Simulation summary

compound  space group  method  remark  orientationally averaged effective hole mass (harmonic average) [mₑ]
Ge₄SSeTe₂  Pm  rev-vdW-DF2  doubtful: the gap is so narrow that the bands may be inverted  0.205